{"formula": "OH-terminated α-cristobalite SiO₂(101) with 4.9 single Si-OH groups per nm²", "case": "band of the Si-O stretch of OH bonded to Si (mixed with the motion of the slab's own bonds; the lower in wavenumber of 2 such; one mode per cell) at the reacting site after the step O-SiMe3* + HfCl4 → O-HfCl3* + SiMe3Cl (earlier: SiMe3(NMe2) binds at O-H and loses NMe2 as HNMe2), 1.6 nm² cell", "xc": "DFT-PBEsol", "remark": "not checked against measurements; the product may have lower forms", "IR intensity per cell from the dynamic dipole normal to the surface [km/mol]": 77}
{"formula": "oxygen interstitial defect in amorphous In-Ga-Zn oxide of metal composition In:Ga:Zn = 3:1:1", "case": "at a site where it rests at charge 0 as a peroxide ion, with O bonded to In at 2.26 Å, In at 2.29 Å, In at 2.31 Å, and O bonded to In at 2.27 Å, In at 2.28 Å", "xc": "HSE06 (relaxed in HSE06)", "remark": "a learned potential made the glass; not checked against measurements, and a related check on crystals missed; one site in one model; includes a lasting rearrangement of the glass", "(-/2-) CTL below the CBM [eV]": 0.50, "(0/2-) CTL above the VBM [eV]": 1.81, "(-/2-) CTL above the VBM [eV]": 1.57}
{"formula": "MgO", "sg": "Fm3̄m, no. 225", "case": "complex formed by Mg-site Sc and a Mg vacancy (Sc_Mg–V_Mg), charge +1, spin 1, about C2v symmetry", "xc": "DFT-HSE06", "remark": "HSE06, which gave the structure, may spread the hole too far", "net unpaired spin on all magnesium atoms combined [electrons]": -0.04, "net unpaired spin on all oxygen atoms combined [electrons]": 2.04, "net unpaired spin on all scandium atoms combined [electrons]": 0.00}
{"formula": "Se vacancy with added F close to the interface between amorphous Al₂O₃ and the underlying monolayer WSe₂", "case": "1.6 Å into the monolayer WSe2 from interface 1", "xc": "r2SCAN+rVV10", "remark": "one site in one model; not checked against measurements", "passivation energy relative to a free F atom (positive for binding), EF at the conduction-band edge of monolayer WSe₂ [eV]": 6.04}
{"formula": "amorphous Ga-Zn oxide (Ga:Zn = 1:1)", "case": "O atom (bonded to 4 Zn; 3.58 Å from the defect) at an O vacancy (charge +2; the missing O was bonded to 1 Ga and 2 Zn; nearest metals Ga at 2.3 Å, Zn at 2.4 Å, Zn at 2.9 Å, Ga at 2.9 Å and Ga at 3.1 Å)", "xc": "HSE06 on r2SCAN geometries", "remark": "such values missed their lab check; a learned potential made the glass", "¹⁷O C_Q [MHz]": 1.88}
{"formula": "amorphous Ga-Zn-O with Ga:Zn = 5:1", "case": "O atom (bonded to 3 Ga at 1.86 to 2.06 Å), defect-free, quenched sample 4", "xc": "LAK on r2SCAN geometries", "remark": "such values missed their lab check; a learned potential made the glass", "¹⁷O C_Q [MHz]": 4.83}
{"formula": "bixbyite In₂O₃", "sg": "Ia3̄, no. 206", "case": "complex formed by In-site Ga and In-site Zn (Ga_In–Zn_In), charge 0, spin 1/2, on the In site with 6 O at a mean 2.18 Å and the In site with 6 O at a mean 2.19 Å, about C1 symmetry, nucleus: O with 4 In at 2.13 to 2.27 Å, 2.71 Å from the atom with the most spin", "xc": "DFT-HSE06", "remark": "a lower, rearranged state exists", "p-orbital spin population in the atom's PAW sphere [electrons]": 0.053}
{"formula": "gas-phase GeCl₂(CH₃)₂ + Al(CH₃)₃ ligand-exchange product complex before dissociation into GeCl(CH₃)₃ and Al(CH₃)₂Cl", "case": "singlet", "xc": "ωB97X-D3(BJ)", "Al–Cl distance (bond formed in the reaction) [angstrom]": 2.16, "Mayer bond order of the new Al–Cl bond made by the reaction": 0.97}
{"formula": "Ge substituting for Cu in amorphous Cu₅₀Zr₅₀", "case": "mean over sites", "xc": "DFT-r2SCAN", "remark": "a learned potential made the glass", "Bader effective charge of Ge, positive for electron loss [e]": -1.60, "Bader region volume of the Ge atom [Å3]": 22.4, "magnetic moment per Ge atom [μB]": 0, "distance from Ge to its nearest neighbor [angstrom]": 2.49}
{"formula": "TaN", "sg": "P6̄2m, no. 189", "case": "In diffusion via vacancies, on Ta's site, paired with a vacancy of Ta, rich limits set by the pure elements or spontaneous vacancies, ignoring other compounds", "xc": "DFT-r2SCAN", "remark": "this method missed its lab check; may not be converged with the cell's size; diffusion in real samples may be far faster", "Ea for diffusion, equilibrium cv, Ta-rich [eV]": 7.35, "Ea for diffusion, equilibrium cv, N-rich [eV]": 4.65}
{"formula": "amorphous In-Ga-Zn-O (In:Ga:Zn = 1:3:6)", "case": "O atom (bonded to 1 Ga and 3 Zn; 2.83 Å from the defect) at interstitial H (charge +1; as a hydroxyl; nearest metals Zn at 2.2 Å, Zn at 2.4 Å, Ga at 2.4 Å, In at 2.7 Å and Zn at 2.8 Å)", "xc": "LAK on r2SCAN geometries", "remark": "such values missed their lab check; a learned potential made the glass", "¹⁷O C_Q [MHz]": -2.62}
{"formula": "monoclinic HfO2", "sg": "P21/c", "case": "Os on Hf's site, charge +3, spin 1/2, about C1 symmetry, nucleus: O with 1 Os at 1.94 Å and 3 Hf at 2.27 to 2.43 Å, 1.94 Å from the atom with the most spin", "xc": "DD-PBE0 on HSE06 geometries", "¹⁷O isotropic hyperfine coupling constant [MHz]": -5.70, "A_dip(¹⁷O) (A∥ = A_iso + 2A_dip) [MHz]": -15.7, "¹⁷O CQ [MHz]": -6.75, "Voronoi spin population of the atom [electrons]": 0.079}
{"formula": "gas-phase ion-pair formation e⁻ + AsPhCl2 → AsPhCl⁺ + Cl⁻ + e⁻", "xc": "CCSD(T)//ωB97X-D3(BJ)", "remark": "not checked against measurements", "reaction threshold energy from thermochemistry at 0 K [eV]": 7.20}
{"formula": "wurtzite ZnO", "sg": "P6₃mc, no. 186", "case": "Zn-site Ru (Ru_Zn), net spin 1 μB at charge +3 and 0 μB at charge +2", "xc": "DD-r2SCAN + one-dimensional multiphonon theory with HSE06 coupling", "remark": "the repulsion is overstated; such values missed their lab check badly, and real capture can be far faster", "hole capture cross section by direct multiphonon emission at 300 K for the defect in charge state +2 [cm²]": 1.2e-21}
{"formula": "decomposition of adsorbed BH₂N(C(CH₃)(NCH₃))(CH₃) to adsorbed N,N'-dimethylacetamidinate and adsorbed BH₂ over Ru(0001)", "case": "Me-amd: N,N'-dimethylacetamidinate", "xc": "harmonic transition-state theory on r2SCAN+rVV10//rev-vdW-DF2", "remark": "the same calculation in rev-vdW-DF2 missed its lab check on barriers; a lower, chelated state may have been missed", "log10(k1/s⁻¹), forward step, T = 200 °C": 4.3, "log10(k1/s⁻¹), forward step, T = 300 °C": 6.1, "log10(k1/s⁻¹), forward step, T = 400 °C": 7.3}
{"formula": "isolated Sb atom on 2×1-reconstructed Si(100) with each dimer atom capped by one Cl", "xc": "transition-state theory on r2SCAN+rVV10", "remark": "this method missed its lab check on barriers; the adatom is metastable, as it's lower once it enters or rearranges the surface; the prefactor is assumed, and may be tenfold off; only a scale, as the barrier is under 3 kT", "hopping rate per path in the second easiest direction at 25 °C [s⁻¹]": 1e+11, "hopping rate per path in the second easiest direction at 100 °C [s⁻¹]": 1.4e+11, "hopping rate per path in the second easiest direction at 250 °C [s⁻¹]": 2.1e+11, "hopping rate per path in the second easiest direction at 400 °C [s⁻¹]": 2.6e+11}
{"formula": "bixbyite Y₂O₃", "case": "complex formed by Y-site Al and an interstitial H atom (Al_Y–Hᵢ), charge +2, spin 1/2, on the Y site with 6 O at a mean 2.28 Å, about C1 symmetry, nucleus: O with 4 Y at 2.23 to 2.38 Å, 2.75 Å from the atom with the most spin", "xc": "DD-PBE0 on HSE06 geometries", "¹⁷O isotropic hyperfine coupling constant [MHz]": -14.4, "A_dip(¹⁷O) (A∥ = A_iso + 2A_dip) [MHz]": -12.0, "Voronoi spin population of the atom [electrons]": 0.067}
{"formula": "w-AlN", "case": "complex formed by Al-site Ca and an interstitial H atom (Ca_Al–Hᵢ), charge +1, spin 1/2, about C1 symmetry, nucleus: H with 1 N at 1.03 Å, part of the defect, 4.69 Å from the atom with the most spin", "xc": "DFT-HSE06", "smallest-magnitude principal value of the ¹H hyperfine tensor [MHz]": -0.14, "¹H principal hyperfine coupling constant (intermediate in magnitude) [MHz]": -0.35, "¹H A-tensor principal component of greatest magnitude [MHz]": 2.51}
{"formula": "hydrogen interstitial defect in amorphous In-Sn-Zn oxide of metal composition In:Sn:Zn = 1:1:1", "xc": "DFT-r2SCAN", "remark": "a learned potential made the glass; not checked against measurements; the RPA puts such levels lower in energy; some of its traps are shallow in r2SCAN, and may ionise in a larger cell", "SD over samples of the (+1/-1) charge-transition level between the most stable sites of each charge [eV]": 0.20}
{"formula": "formation of CH₃* and OH* from CH₃OH* on molybdenum (110) precovered with N(CH₃)₂ at an areal density of 4.5 × 10¹⁴ cm⁻²", "case": "1.12 nm² cell", "xc": "rev-vdW-DF2", "remark": "not checked against measurements; the layer rearranges into a higher form than its reference, and a lower one may exist", "reaction energy E_rxn, non-interacting separate adsorbates [eV]": -1.61}
{"formula": "bare Ge(100), with buckled dimers (p(2×2))", "case": "Si atom (in Cl5Si2; bonded to 2 Cl and Si, and to Ge of the surface) of reacted Si2Cl6 (split into Cl5Si2 (on Ge) and Cl (on Ge)), coverage 0.78 per nm²", "xc": "r2SCAN ΔSCF on r2SCAN+rVV10 geometries", "remark": "not checked against measurements; other products may be lower", "Si 2p3/2 BE shift (reference: Si attached to Si and 3 Cl in Si₂Cl₆ vapor) [eV]": -2.77, "initial-state Si 2p3/2 CLS vs. Si with 3 Cl and one Si as nearest neighbors in Si₂Cl₆ vapor [eV]": -0.74, "Si 2p3/2 BE shift due to final-state effects (ref. Si bound to 3 Cl and Si in Si₂Cl₆ vapour) [eV]": -2.03}
{"formula": "the reaction CH3N* → CH2N* + H* on Al/Cu-terminated θ-CuAl2(101)", "xc": "rev-vdW-DF2", "stretched C-H bond length in the TS geometry (bond breaking) [angstrom]": 1.67, "ν‡ (magnitude of the imaginary frequency, fixed slab) [1/cm]": 780, "transition-state net Bader charge of the adsorbate [e]": -1.54, "ZPVE correction to the forward barrier height [eV]": -0.19}
{"formula": "amorphous In-Zn oxide (In:Zn = 1:3)", "case": "O atom (bonded to 4 Zn; 2.52 Å from the defect) at interstitial H (charge -1; as a hydroxyl; nearest metals Zn at 2.2 Å, Zn at 2.4 Å, Zn at 2.5 Å, Zn at 2.5 Å and Zn at 2.6 Å)", "xc": "DFT-r2SCAN", "remark": "not checked against measurements; a learned potential made the glass; it may ionize in a larger cell; metals trap two of the electrons, and in HSE06 such forms are almost never as stable as charge +1; without the cell's charged background, about 0.2 eV higher per unit of positive charge; with the core hole its sign may differ", "initial-state O 1s core-level shift (CLS) from the mean O binding energy in the defect-free film [eV]": -0.37, "defect-induced initial-state shift in the O 1s binding energy of the same atom [eV]": 0.00}
{"formula": "inward diffusion of B at the Si/Ti-terminated TiSi(210) surface", "case": "axes b < c < a, 1.0 B atoms/nm², from its most stable site on the surface to that up to 2.15 Å deep", "xc": "BEEF-vdW on rescaled rev-vdW-DF2 geometries", "remark": "not checked against measurements; the saddle leads to a state with a displaced host atom; not the effective barrier, as the route passes a lower minimum that would trap the atom", "saddle-point energy relative to the initial site, ZPE not included [eV]": 0.51}
{"formula": "Co", "sg": "Fm-3m", "case": "(223) surface, unreconstructed, vicinal to (111)", "measured": "Co (fcc, Fm-3m): work function = 5 eV", "xc": "LDA on rescaled PBEsol geometries", "remark": "not checked against measurements", "work function Φ [eV]": 5.13}
{"formula": "amorphous In-Ga-Zn-O (In:Ga:Zn = 3:2:1)", "case": "In atom (bonded to 5 O; 3.88 Å from the defect) at an O vacancy holding one H (charge -1; as H on metal; the missing O was bonded to 2 In and 2 Ga; nearest metals Ga at 1.6 Å, In at 2.1 Å, Ga at 2.2 Å, In at 2.8 Å and Zn at 3.4 Å)", "xc": "DFT-r2SCAN", "remark": "such values missed their lab check, which had only other elements; a learned potential made the glass; it may ionize in a larger cell; metals trap two of the electrons, and in HSE06 such forms are almost never as stable as charge +1", "¹¹⁵In quadrupolar coupling constant C_Q [MHz]": 159, "η (EFG)": 0.38}
{"formula": "amorphous In-Ga-O with In:Ga = 1:2", "case": "O atom (bonded to 3 Ga; 3.14 Å from the defect) at interstitial H (charge +1; as a hydroxyl; nearest metals Ga at 2.5 Å, In at 2.6 Å, Ga at 2.7 Å, Ga at 2.8 Å and In at 3.2 Å)", "xc": "DFT-r2SCAN", "remark": "such values missed their lab check; a learned potential made the glass", "¹⁷O C_Q [MHz]": 5.42, "η (EFG)": 0.40}
{"formula": "adsorbate-free Pt(111) surface", "case": "ordered monolayer of the sulfonic acid C6H6O3S (R-SO3H → RSO3* + ½ H2, R = phenyl), 4.28 molecules per nm², 2 per cell", "xc": "BEEF-vdW on rev-vdW-DF2 geometries", "remark": "not checked against measurements", "bare-substrate work function [eV]": 5.92}
{"formula": "amorphous SiOCN with 11% H (modelled as Si40O40N18C10H14)", "case": "reaction Si-N + H2S → Si-SH + H-N of one molecule with one Si-N bond, at one 1.81 Å bond picked as typical, with the attacked Si bonded to 2 O and 2 N, and the leaving N to 3 Si at angles of 106° and 127° to the bond", "xc": "PBE0-D3(BJ) on r2SCAN+rVV10 geometries", "remark": "the same calculation in r2SCAN+rVV10 missed its lab check on reaction energies; the glass is a bond-switching model", "reaction energy ΔE referenced to the isolated molecule and the bare glass, negative if favorable [eV]": 1.07}
{"formula": "HfZrO₄", "sg": "Pc, no. 7", "case": "complex formed by O-site C and Hf-site Y (C_O–Y_Hf), polar orthorhombic phase, Hf and Zr in alternate (001) planes, charge 0, spin 1/2, on the O site with 2 Hf and 2 Zr at a mean 2.19 Å, about C1 symmetry, nucleus: Zr with 7 O at 1.99 to 2.28 Å, 4.54 Å from the atom with the most spin", "xc": "PBEsol on HSE06 geometries", "remark": "this charge is never the stable one; the isotropic part lacks core polarization", "axial hyperfine parameter b of ⁹¹Zr (defined by A∥ = a + 2b) [MHz]": -1.20}
{"formula": "monoclinic ZrO₂", "case": "complex formed by O-site C and Zr-site Mg (C_O–Mg_Zr), charge -1, spin 1/2, on the O site with 3 Zr at a mean 2.09 Å, about C1 symmetry, nucleus: Zr with 6 O at 2.05 to 2.29 Å and 1 C at 2.61 Å, 2.61 Å from the atom with the most spin", "xc": "r2SCAN on HSE06 geometries", "remark": "this charge is never the stable one", "Voronoi spin population of the atom [electrons]": 0.092}
{"formula": "NbSi₂", "sg": "P6₂22, no. 180", "case": "Sn diffusing interstitially", "xc": "optB86b-vdW on r2SCAN geometries", "remark": "not checked against measurements", "migration energy along [001] [eV]": 2.15, "activation energy for migration in three dimensions [eV]": 2.47, "dissolution energy of Sn at the rate-limiting saddle point (reference: bulk tin) [eV]": 6.54}